{"compound": "VMnCoPt", "space_group": "Pmmm", "method": "PBEsol", "remark": "doubtful", "net magnetic moment μ [μ_B/atom]": 0.3}
{"compound": "SmLuSi", "space_group": "I4/mmm", "system": "on the lattice of SmScSi", "method": "PBEsol", "net magnetic moment μ [μ_B/atom]": 2.0}
{"compound": "Ni5LiP", "space_group": "P4/mmm", "system": "+3% uniaxial strain along [110]", "method": "r2SCAN", "net magnetic moment μ [μ_B/atom]": 0.2}
{"compound": "Sn2CuO3", "space_group": "P21/m", "method": "HSE06", "net magnetic moment μ [μ_B/atom]": 0.2}
{"compound": "SrMnNiSi2", "space_group": "C2", "system": "on the lattice of SrMnNiGe2", "method": "PBEsol", "net magnetic moment μ [μ_B/atom]": 0.3}
{"compound": "UFeS3", "space_group": "Cmcm", "method": "r2SCAN", "remark": "doubtful: it relaxed to a cell whose proportions differ from the given one's by over 8%", "net magnetic moment μ [μ_B/atom]": 1.2}
{"compound": "V2Sn2S3Se5", "space_group": "P3m1", "system": "spins alternating (10-10) planes", "method": "r²SCAN+D3(BJ)", "net magnetic moment μ [μ_B/atom]": 0.0}
{"compound": "CuZrF6", "space_group": "P2/c", "method": "PBEsol", "net magnetic moment μ [μ_B/atom]": 0.1}